First-principles data

Task: estimate the DFT (PBEsol) result for rhombohedral ordered In0.5Al0.5N in R3m (biaxially strained by +1.6% in the (10-10) plane, cell otherwise fixed).
Answer: strain energy per atom 7.742 meV atom⁻¹ and mean biaxial stress (tension positive) 5.975 GPa

Q: What does DFT (LDA) give for zinc-blende cadmium telluride (+0.75% [110]/[001] shear strain)?
A: The strain energy per atom is 0.129 meV atom⁻¹ and the shear stress component is 0.167 GPa.

Q: What does DFT (LDA) give for tetragonal silver aluminum selenide in P-4m2 (-1.2% (001) biaxial strain)?
A: The strain energy per atom is 1.336 meV atom⁻¹ and the mean biaxial stress (tension positive) is -0.757 GPa.

Q: What does DFT (r2SCAN) give for orthorhombic ordered Mg0.5Zn0.5Te in Pmc21 (-1.2% (100) biaxial strain)?
A: The strain energy per atom is 2.123 meV atom⁻¹ and the mean biaxial stress (tension positive) is -0.906 GPa.

Task: estimate the PET-MAD-S 1.6 (machine-learned potential) result for MgCN2 in R-3m (-1% uniaxial strain along [11-20]).
Answer: strain energy per atom 0.398 meV atom⁻¹ and axial stress under uniaxial loading (tensile positive) -1.243 GPa

Task: estimate the MACE-MPA-0 (machine-learned potential) result for alpha-tin monosulfide (-2.4% (010) biaxial strain).
Answer: strain energy per atom 3.115 meV atom⁻¹ and mean biaxial stress (tension positive) -0.864 GPa

Q: What does DFT (r2SCAN) give for rhombohedral magnesium nitride in R-3c (+0.5% uniaxial deformation along [0001])?
A: The strain energy per atom is 0.157 meV atom⁻¹ and the axial stress under uniaxial loading (tensile positive) is 0.960 GPa.

Q: What does r²SCAN+D4 give for KInO2 in P63/mmc (+2% biaxial strain in the (11-20) plane)?
A: The strain energy per atom is 6.798 meV atom⁻¹ and the mean biaxial stress (tension positive) is 3.691 GPa.